Calculated properties

r2SCAN predicts that Ca2MgCu2 (C2/c) has a calculated band gap of 0.00 eV.
r2SCAN predicts that LaSn (Cmcm) (spin polarisation off) has a calculated band gap of 0.00 eV.
r2SCAN predicts that the (031) surface plane of Cu13Si2 (P-1) has a surface energy of 1.36 J m-2.
r2SCAN+rVV10 predicts that the (210) surface plane of La3Pt8Ga3 (Pnnm) has a surface energy of 1.51 J m-2.
HSE06 predicts that YAlO3 (Pnma) has a calculated minimum vertical gap between the valence and conduction bands of 7.36 eV.
r2SCANh predicts that Lu8Bi7TeO32 (C2) has a ρ of 9.72 g/cm^3 and a formation energy ΔEcp relative to the most competing phases of 39 meV per atom.
r2SCAN predicts that Hf2Ga3Al (Cmmm) (remark: −0.12 eV on another face) has a r²SCAN adsorption energy of H of -0.59 eV.
PBEsol gives ZrMnFe (Amm2) a shear modulus G of 66 GPa and a Young's modulus of 177 GPa.
G0W0@r2SCAN predicts that MgZr2O5 (Cmcm) has a calculated direct–fundamental quasiparticle gap difference (G₀W₀, electron–hole interaction neglected) of 0.12 eV.
r2SCAN gives Ba4Au7GaF32 (P1) an incompressibility of 25 GPa.
r2SCAN+U predicts that V12O29 (C2/m) (remark: the magnetic order is undecided) has a net spin moment of 0.05 μ_B/atom.
r2SCAN+D4 gives CuNb4Te2Se6 (C2/m) a net spin moment of 0.00 μ_B/atom.
r2SCAN+rVV10 gives Ac6IrO12 (R-3) an E_f of -3.11 eV per atom.
r2SCAN+rVV10 predicts that the (101) surface plane of BiInTe3 (P21/m) has a surface energy of 0.08 J m-2.
r2SCAN predicts that Sc4SiTe3 (P2/c) has a shear modulus G of 41 GPa and a Young's modulus of 101 GPa.
r2SCAN gives the (111) surface plane of antifluorite dimagnesium stannide (Fm-3m) a r²SCAN adsorption energy of Cl of -1.25 eV.
r2SCAN+rVV10 predicts that pyrochlore-type scandium pyrosilicate has a net spin moment of 0.00 μ_B/atom.
r2SCAN gives double perovskite strontium aluminum tantalate (remark: with most of the surface rearranged) a Wulff shape elongation of 1, an equilibrium crystal shape (ECS) flatness of 1, a surface energy weighted by Wulff facet area fractions of 1.466 J m-2, a formation energy E_f of 5 nm NPs of -3.237 eV per atom and a Wulff shape sphericity Ψ of 0.96.
PBEsol predicts that the (111) surface plane of Zr4Rh2N (Fd-3m) has a surface energy of 2.13 J m-2.
r2SCAN predicts that the (110) surface plane of Zr3Al2N (P4132) has a surface energy of 1.89 J m-2.
r2SCAN predicts that Co2Sn13 (P-1) has an incompressibility of 54 GPa.
the study of adsorption in HSE06+D4 (starting from r2SCAN+rVV10's structures) predicts that the (11-20) surface plane of LiSnBr3 (R3c) has an energy change on hydrogen adsorption using the HSE06 hybrid functional with Grimme's D4 dispersion of 1.41 eV.
the study of doping limits (r2SCAN+rVV10, against HSE06's band edges) predicts that Cu2MgGeSe4 (I-42m) has an n-type doping limit below the CBM of 0.589 eV and a p-type doping limit relative to the valence band maximum of 0.06 eV.
r2SCAN predicts that a neutral sulfur vacancy defect in Al4GeS4 (Pa-3) (S-rich chemical potentials) has a defect formation enthalpy ΔHf of 3.67 eV.
r2SCAN+rVV10 predicts that Cs2PdBi2 (Cmcm) has a net spin moment of 0.00 μ_B/atom.
HSE06 gives zinc diazide (P21/c) a calculated band gap of 4.91 eV.
r2SCAN predicts that the (110) surface plane of NiRh3Zn4 (P4/mmm) (remark: on (110), O next to Ni, H to Rh) has a H2O dissociation barrier relative to the adsorbed molecule at the r2SCAN level of 0.70 eV, an energy barrier for dissociating gaseous H2O on the surface (r²SCAN) of 0.28 eV and an ETS(H2O dissociation, r²SCAN) of 0.284 eV.
r2SCANh gives Be16PbGe8Si7P32 (I-4) an average volume per atom of 17.2 Å³ per atom.
r2SCAN predicts that CeTa2Ru3 (P4/mmm) has a shear modulus G of 86 GPa and a Young's modulus of 223 GPa.
r2SCAN gives SrLaAl3O7 (Cmm2) an average volume per atom of 13.6 Å³ per atom.
r2SCAN gives SiTe (R3m) a shear modulus G of 36 GPa and a Young's modulus of 82 GPa.
r2SCAN gives Fe4CoGa (P4/mmm) a mean E_vac for a set of vacancies of 1.06 eV.